First-principles data

Ba3HfO9Zr2 (P-3m1) | PW91 | m_h* (harmonic average over directions): 1.225 m₀
Li3PS2Se2 (Fmm2), ε = -4.5% along [001], all other strain components zero | DFT-PBE | m_h* (harmonic average over directions): 0.915 m₀ | E(ε) − E(0): 2.821 meV per atom | uniaxial stress σ (positive in tension): -0.936 GPa
ordered Sn0.5Ge0.5O2 (Pmn2_1), ε = +1.5% along [100], all other strain components zero | DFT (LDA) | m_h* (harmonic average over directions): 1.407 m₀ | E(ε) − E(0): 3.106 meV per atom | uniaxial stress σ (positive in tension): 6.583 GPa
ordered CsSn0.5Ge0.5Br3 (P4/m) | WC | m_h* (harmonic average over directions): 0.056 m₀